Simulation summary

| Compound | Symmetry | System | Theory | Remark | Result |
|---|---|---|---|---|---|
| defect chalcopyrite In2CdTe4 | I-4 | positive charge carriers (holes) | HSE06+SOC | - | Seebeck coefficient at 900 K and a carrier concentration of 1e+18 cm⁻³ 624 μV/K; Seebeck coefficient at 900 K and a carrier concentration of 1e+19 cm⁻³ 427 μV/K; Seebeck coefficient at 900 K and a carrier concentration of 1e+20 cm⁻³ 242 μV/K; Seebeck coefficient at 900 K and a carrier concentration of 1e+21 cm⁻³ 93 μV/K |
| Ag2IF·H2O | P21 | conduction-band electrons | r²SCAN+SOC | - | Seebeck coefficient at 900 K and a carrier concentration of 1e+18 cm⁻³ -478 μV/K; Seebeck coefficient at 900 K and a carrier concentration of 1e+19 cm⁻³ -284 μV/K; Seebeck coefficient at 900 K and a carrier concentration of 1e+20 cm⁻³ -117 μV/K |
| Al2Ba3P4 | Pnma | conduction-band electrons | r²SCAN+SOC | - | Seebeck coefficient at 900 K and a carrier concentration of 1e+18 cm⁻³ -715 μV/K; Seebeck coefficient at 900 K and a carrier concentration of 1e+19 cm⁻³ -518 μV/K; Seebeck coefficient at 900 K and a carrier concentration of 1e+20 cm⁻³ -321 μV/K; Seebeck coefficient at 900 K and a carrier concentration of 1e+21 cm⁻³ -135 μV/K |
| Ag2In2TeSe3 | C2 | electrons | r²SCAN+SOC | The undoped crystal's own electrons and holes change the coefficient by 10 μV/K or more up to 10¹⁸ per cm³ at 900 K, and the second set's often at heavier doping and lower temperature too. Those values hang on the gap, and on giving electrons and holes the same relaxation time. r2SCAN usually makes a gap too narrow. HSE06 gives these bands a gap of 0.85 eV | Seebeck coefficient at 900 K and a carrier concentration of 1e+18 cm⁻³ -198 μV/K; Seebeck coefficient at 900 K and a carrier concentration of 1e+19 cm⁻³ -148 μV/K |
| melilite-type ZnSr2Si2O7 | - | positive charge carriers (holes) | HSE06+SOC | - | Seebeck coefficient at 900 K and a carrier concentration of 1e+18 cm⁻³ 747 μV/K; Seebeck coefficient at 900 K and a carrier concentration of 1e+19 cm⁻³ 549 μV/K; Seebeck coefficient at 900 K and a carrier concentration of 1e+20 cm⁻³ 352 μV/K; Seebeck coefficient at 900 K and a carrier concentration of 1e+21 cm⁻³ 163 μV/K |
| Ga7Se10 | R32 | conduction-band electrons | HSE06 | - | Seebeck coefficient at 900 K and a carrier concentration of 1e+18 cm⁻³ -695 μV/K; Seebeck coefficient at 900 K and a carrier concentration of 1e+19 cm⁻³ -498 μV/K; Seebeck coefficient at 900 K and a carrier concentration of 1e+20 cm⁻³ -305 μV/K; Seebeck coefficient at 900 K and a carrier concentration of 1e+21 cm⁻³ -126 μV/K |
| V4Bi3YO16 | C222 | positive charge carriers (holes) | r²SCAN+SOC | - | Seebeck coefficient at 900 K and a carrier concentration of 1e+18 cm⁻³ 743 μV/K; Seebeck coefficient at 900 K and a carrier concentration of 1e+19 cm⁻³ 545 μV/K; Seebeck coefficient at 900 K and a carrier concentration of 1e+20 cm⁻³ 347 μV/K; Seebeck coefficient at 900 K and a carrier concentration of 1e+21 cm⁻³ 149 μV/K |
| IrSb3 | Im-3 | electrons | r²SCAN+SOC | The undoped crystal's own electrons and holes change the coefficient by 10 μV/K or more up to 10¹⁸ per cm³ at 600 K and up to 10¹⁹ at 900 K, and the second set's often at heavier doping and lower temperature too. Those values, of which some even have their sign reversed, hang on the gap, and on giving electrons and holes the same relaxation time. HSE06 gives these bands a gap of 0.70 eV | Seebeck coefficient at 900 K and a carrier concentration of 1e+18 cm⁻³ 51 μV/K; Seebeck coefficient at 900 K and a carrier concentration of 1e+19 cm⁻³ -348 μV/K; Seebeck coefficient at 900 K and a carrier concentration of 1e+20 cm⁻³ -262 μV/K; Seebeck coefficient at 900 K and a carrier concentration of 1e+21 cm⁻³ -137 μV/K |
| CaPbO3 | Pnma | electrons | r²SCAN+SOC | - | Seebeck coefficient at 900 K and a carrier concentration of 1e+18 cm⁻³ -543 μV/K; Seebeck coefficient at 900 K and a carrier concentration of 1e+19 cm⁻³ -350 μV/K; Seebeck coefficient at 900 K and a carrier concentration of 1e+20 cm⁻³ -168 μV/K |
| AgYCaSe3 | P21/m | positive charge carriers (holes) | r²SCAN+SOC | The undoped crystal's own electrons and holes change the coefficient by 10 μV/K or more up to 10¹⁸ per cm³ at 900 K, and the second set's often at heavier doping and lower temperature too. Those values hang on the gap, and on giving electrons and holes the same relaxation time. r2SCAN usually makes a gap too narrow. HSE06 gives these bands a gap of 1.52 eV | Seebeck coefficient at 900 K and a carrier concentration of 1e+18 cm⁻³ 608 μV/K; Seebeck coefficient at 900 K and a carrier concentration of 1e+19 cm⁻³ 453 μV/K; Seebeck coefficient at 900 K and a carrier concentration of 1e+20 cm⁻³ 256 μV/K; Seebeck coefficient at 900 K and a carrier concentration of 1e+21 cm⁻³ 80 μV/K |
| ordered In0.25Ga0.75N | P3m1 | positive charge carriers (holes) | HSE06+SOC | - | Seebeck coefficient at 900 K and a carrier concentration of 1e+18 cm⁻³ 720 μV/K; Seebeck coefficient at 900 K and a carrier concentration of 1e+19 cm⁻³ 522 μV/K; Seebeck coefficient at 900 K and a carrier concentration of 1e+20 cm⁻³ 323 μV/K; Seebeck coefficient at 900 K and a carrier concentration of 1e+21 cm⁻³ 128 μV/K |
| Bi3TeO9B | P63 | conduction-band electrons | HSE06+SOC | - | Seebeck coefficient at 900 K and a carrier concentration of 1e+18 cm⁻³ -640 μV/K; Seebeck coefficient at 900 K and a carrier concentration of 1e+19 cm⁻³ -442 μV/K; Seebeck coefficient at 900 K and a carrier concentration of 1e+20 cm⁻³ -247 μV/K; Seebeck coefficient at 900 K and a carrier concentration of 1e+21 cm⁻³ -72 μV/K |
| chalcopyrite SnZnP2 | - | conduction-band electrons | HSE06+SOC | - | Seebeck coefficient at 900 K and a carrier concentration of 1e+18 cm⁻³ -589 μV/K; Seebeck coefficient at 900 K and a carrier concentration of 1e+19 cm⁻³ -405 μV/K; Seebeck coefficient at 900 K and a carrier concentration of 1e+20 cm⁻³ -263 μV/K; Seebeck coefficient at 900 K and a carrier concentration of 1e+21 cm⁻³ -134 μV/K |
| ScMg2BiO6 | R3 | positive charge carriers (holes) | r²SCAN+SOC | - | Seebeck coefficient at 900 K and a carrier concentration of 1e+18 cm⁻³ 908 μV/K; Seebeck coefficient at 900 K and a carrier concentration of 1e+19 cm⁻³ 710 μV/K; Seebeck coefficient at 900 K and a carrier concentration of 1e+20 cm⁻³ 511 μV/K; Seebeck coefficient at 900 K and a carrier concentration of 1e+21 cm⁻³ 313 μV/K |
| BaGa2P4O14 | P-1 | positive charge carriers (holes) | r²SCAN+SOC | The holes are so heavy that they may hop rather than move in bands, which the calculation assumes | Seebeck coefficient at 900 K and a carrier concentration of 1e+18 cm⁻³ 809 μV/K; Seebeck coefficient at 900 K and a carrier concentration of 1e+19 cm⁻³ 610 μV/K; Seebeck coefficient at 900 K and a carrier concentration of 1e+20 cm⁻³ 412 μV/K; Seebeck coefficient at 900 K and a carrier concentration of 1e+21 cm⁻³ 214 μV/K |
| RbLaNb2O7 | Imma | electrons | HSE06+SOC | - | Seebeck coefficient at 900 K and a carrier concentration of 1e+18 cm⁻³ -640 μV/K; Seebeck coefficient at 900 K and a carrier concentration of 1e+19 cm⁻³ -442 μV/K; Seebeck coefficient at 900 K and a carrier concentration of 1e+20 cm⁻³ -244 μV/K; Seebeck coefficient at 900 K and a carrier concentration of 1e+21 cm⁻³ -64 μV/K |
| Cu2GaBS4 | I-4 | holes | HSE06+SOC | - | Seebeck coefficient at 900 K and a carrier concentration of 1e+18 cm⁻³ 786 μV/K; Seebeck coefficient at 900 K and a carrier concentration of 1e+19 cm⁻³ 588 μV/K; Seebeck coefficient at 900 K and a carrier concentration of 1e+20 cm⁻³ 391 μV/K; Seebeck coefficient at 900 K and a carrier concentration of 1e+21 cm⁻³ 202 μV/K |
| Cu5YBa2S6 | C2/m | positive charge carriers (holes) | r²SCAN+SOC | The undoped crystal's own electrons and holes change the coefficient by 10 μV/K or more up to 10¹⁸ per cm³ at 900 K, and the second set's often at heavier doping and lower temperature too. Those values hang on the gap, and on giving electrons and holes the same relaxation time. r2SCAN usually makes a gap too narrow. HSE06 gives these bands a gap of 1.83 eV | Seebeck coefficient at 900 K and a carrier concentration of 1e+18 cm⁻³ 557 μV/K; Seebeck coefficient at 900 K and a carrier concentration of 1e+19 cm⁻³ 501 μV/K; Seebeck coefficient at 900 K and a carrier concentration of 1e+20 cm⁻³ 309 μV/K; Seebeck coefficient at 900 K and a carrier concentration of 1e+21 cm⁻³ 142 μV/K |
| BeZnTe2 | P-4m2 | positive charge carriers (holes) | HSE06+SOC | - | Seebeck coefficient at 900 K and a carrier concentration of 1e+18 cm⁻³ 596 μV/K; Seebeck coefficient at 900 K and a carrier concentration of 1e+19 cm⁻³ 400 μV/K; Seebeck coefficient at 900 K and a carrier concentration of 1e+20 cm⁻³ 218 μV/K; Seebeck coefficient at 900 K and a carrier concentration of 1e+21 cm⁻³ 83 μV/K |
| ordered Cd0.5Zn0.5Se | Pmn21 | positive charge carriers (holes) | HSE06+SOC | - | Seebeck coefficient at 900 K and a carrier concentration of 1e+18 cm⁻³ 642 μV/K; Seebeck coefficient at 900 K and a carrier concentration of 1e+19 cm⁻³ 445 μV/K; Seebeck coefficient at 900 K and a carrier concentration of 1e+20 cm⁻³ 258 μV/K; Seebeck coefficient at 900 K and a carrier concentration of 1e+21 cm⁻³ 111 μV/K |
| Ca2GeSiN4 | I-4 | conduction-band electrons | HSE06+SOC | - | Seebeck coefficient at 900 K and a carrier concentration of 1e+18 cm⁻³ -546 μV/K; Seebeck coefficient at 900 K and a carrier concentration of 1e+19 cm⁻³ -353 μV/K; Seebeck coefficient at 900 K and a carrier concentration of 1e+20 cm⁻³ -195 μV/K; Seebeck coefficient at 900 K and a carrier concentration of 1e+21 cm⁻³ -134 μV/K |
| Mg4TeSe2S | P-4m2 | positive charge carriers (holes) | HSE06+SOC | - | Seebeck coefficient at 900 K and a carrier concentration of 1e+18 cm⁻³ 736 μV/K; Seebeck coefficient at 900 K and a carrier concentration of 1e+19 cm⁻³ 538 μV/K; Seebeck coefficient at 900 K and a carrier concentration of 1e+20 cm⁻³ 339 μV/K; Seebeck coefficient at 900 K and a carrier concentration of 1e+21 cm⁻³ 135 μV/K |
| stannite HgCu2SiTe4 | I-42m | conduction-band electrons | r²SCAN+SOC | The undoped crystal's own electrons and holes change the coefficient by 10 μV/K or more up to 10¹⁸ per cm³ at 300 K, up to 10¹⁹ at 600 K and up to 10¹⁹ at 900 K, and the second set's often at heavier doping and lower temperature too. Those values hang on the gap, and on giving electrons and holes the same relaxation time. r2SCAN usually makes a gap too narrow. HSE06 gives these bands a gap of 0.65 eV | Seebeck coefficient at 900 K and a carrier concentration of 1e+18 cm⁻³ -96 μV/K; Seebeck coefficient at 900 K and a carrier concentration of 1e+19 cm⁻³ -139 μV/K; Seebeck coefficient at 900 K and a carrier concentration of 1e+20 cm⁻³ -133 μV/K |
| ThRu4P12 | Im-3 | holes | r²SCAN+SOC | The undoped crystal's own electrons and holes change the coefficient by 10 μV/K or more up to 10¹⁸ per cm³ at 300 K, up to 10¹⁹ at 600 K and up to 10²⁰ at 900 K, and the second set's often at heavier doping and lower temperature too. Those values hang on the gap, and on giving electrons and holes the same relaxation time. r2SCAN usually makes a gap too narrow. HSE06 gives these bands a gap of 0.37 eV | Seebeck coefficient at 900 K and a carrier concentration of 1e+18 cm⁻³ 62 μV/K; Seebeck coefficient at 900 K and a carrier concentration of 1e+19 cm⁻³ 75 μV/K; Seebeck coefficient at 900 K and a carrier concentration of 1e+20 cm⁻³ 100 μV/K |